First-principles data

Si dangling bond (backed by three C) with As in place of the Si near the interface of nitrided SiO2 on the polar faces of 4H-SiC, 0.7 Å into the 4H-SiC from interface 1 (4H-SiC Si face (0001), SiO2 nitrided) | TASK (remark: one site in one model; shallow levels aren't counted) | stable charge state q for all Fermi levels in the 4H-SiC gap 0.00 e